* Ta2NbAsP2 (Cc): DFT (PBEsol) ΔEf -0.9 eV/atom
* NiCu (I41/amd): BLYP ΔEf 0.0 eV/atom
* trigonal NbVInC (P-3m1, no. 164): DFT (PBEsol) ΔEf -0.5 eV/atom
* W4C3 (I4/mmm): RPA@r²SCAN ΔEf 0.1 eV/atom
* trigonal TiTa2Mo6 (P-31m, no. 162): MS1 ΔEf -0.1 eV/atom
* monoclinic YLu3O8 (Cm, no. 8): DFT-LDA (remark: doubtful: it includes the strain energy of another functional's geometry) ΔEf -3.4 eV/atom
* monoclinic Mg2ZnN2 (C2/m, no. 12): PET-OMat-S (machine-learned potential) ΔEf -0.5 eV/atom
* monoclinic P2S3 (P2_1/c, no. 14): rVV10 ΔEf -0.3 eV/atom [experiment: P2S3 (phase not stated): formation enthalpy = -19.2 kcal/mol, or -0.167 eV/atom (298 K)]
* Pb6CdS7 (I4/mmm): r²SCAN-L ΔEf -0.7 eV/atom
* hexagonal Zr3RhGa5 (P-62m, no. 189): PET-OMat-S (machine-learned potential) ΔEf -0.7 eV/atom
* Cs4AuAgAs2 (C2/m): PBEsol+D3(BJ) ΔEf -0.5 eV/atom
* MgCdHgS3 (Cm): DFT (PBEsol) ΔEf -0.8 eV/atom
* MnAuNi (I4mm): HSE06 hybrid DFT (remark: not the ground state) ΔEf -0.2 eV/atom
* β-CuCNS (P6_3mc, no. 186): r²SCAN+D3(BJ) ΔEf 0.1 eV/atom
* tetragonal MgLa2SiO6 (I4/m, no. 87): HSE06 hybrid DFT ΔEf -3.3 eV/atom
* InGaAlAs3 (P3m1): DFT (PBEsol) ΔEf -0.3 eV/atom
* tetragonal YScZr (I4mm, no. 107): SevenNet-l3i5 (machine-learned potential) ΔEf 0.1 eV/atom
* ScHfZnCd (P4mm): HSE06 hybrid DFT (remark: doubtful: it includes the strain energy of another functional's geometry) ΔEf -0.2 eV/atom
* GaSiP (R3m): optB88-vdW (remark: doubtful: it includes the strain energy of another functional's geometry) ΔEf -0.2 eV/atom
* rhombohedral Zn5S3Se2 (R3m, no. 160): r2SCAN meta-GGA ΔEf -0.9 eV/atom
* triclinic Ta2AgF12 (P-1, no. 2): rVV10 ΔEf -2.9 eV/atom
* orthorhombic La2PdIrIn4 (Amm2, no. 38): SOGGA ΔEf -0.6 eV/atom
* NbNiPt (C2/c): RPA@r²SCAN (remark: doubtful: it includes the strain energy of another functional's geometry) ΔEf -0.5 eV/atom
* tetragonal Ca2LaNbO6 (I4/m, no. 87): DFT (PBEsol) ΔEf -3.0 eV/atom
* monoclinic Ba2In2O5 (C2/m, no. 12): r²SCAN+D3(BJ)-ATM ΔEf -2.3 eV/atom
* tetragonal Pb2In2O5 (P4/mmm, no. 123): DFT (PBEsol) ΔEf -1.2 eV/atom
* rhombohedral CdZn4Te5 (R3m, no. 160): PBEsol+D3 ΔEf -0.2 eV/atom
* Ta5V (Cmmm): HSE06 hybrid DFT ΔEf 0.0 eV/atom
* tetragonal Na2CaSiSe4 (I-42m, no. 121): N12 ΔEf -1.0 eV/atom
* cubic Mg6NPAs2 (Fm-3m, no. 225): r²SCAN+rVV10 ΔEf -0.7 eV/atom
* In2HfBr2I4 (C2/m): r2SCAN meta-GGA ΔEf -1.1 eV/atom
* hexagonal Ba2Ag8ZnHg (P-6m2, no. 187): DFT (PBEsol) ΔEf -0.2 eV/atom